regular-density glassy SiO$_2$ (structure created by bond switching), one CO2 molecule, bottleneck of one cell, ring = 7 Si + 7 O, d(bottleneck center–nearest atom) = 2.04 Å in the unperturbed host, guest–host d$_{min}$ = 2.38 Å for C···O; r2SCAN on r2SCAN+rVV10 geometries (remark: not checked against measurements; the glass is a bond-switching model); gas permeation barrier, taken as the maximum insertion energy along the easiest path through the glass with respect to the free gas 1.26 eV; diffusion energy barrier ΔE$_{diff}$ (top of the easiest pathway through the glass, with the lowest-energy site as zero) 1.41 eV
a-InGaZnO$_4$ (6.9 OH/nm²), surface Ga atom (bonded to 4 O, and to F of the adsorbate; 1.5 Å below the adsorbate-free surface's top heavy atom) beside reacted F2 (split into F (on Ga and Zn) and F (on Ga)), surface coverage 0.86 nm⁻²; PBEsol ΔSCF on r2SCAN+rVV10 geometries (remark: its lab check passed, but had no case like this; one small patch, and a learned potential made the glass; the surface is metastable, as it has a lower form; other products may be lower); E$_B$(Ga 2p3/2) − E$_B$(substrate Ga 2p3/2) 0.85 eV